Formula & System & Theory & Remark & Initial-state Zn 1s core-level shift (CLS) from the mean Zn binding energy in the defect-free film [eV] & Defect-induced initial-state shift in the Zn 1s binding energy of the same atom [eV] \\
\hline
a-InGaZnO$_{4}$ (cooling rate 270 K/ps) & Zn atom (neighbours O at 1.95, 2.01 and 2.08 Å; H at 1.64 Å; nearest metal Zn at 3.01 Å; 1.64 Å from the defect) at interstitial H (charge -1; as H on metal; nearest metals Zn at 1.6 Å, Zn at 1.8 Å, In at 2.7 Å, Zn at 3.2 Å and Zn at 3.6 Å) & r²SCAN & not checked against measurements; a learned potential made the glass; the structure isn't a minimum in HSE06; usually not the lowest form at this charge; without the cell's charged background, about 0.2 eV higher per unit of positive charge; with the core hole its sign may differ & 0.23 & 0.24 \\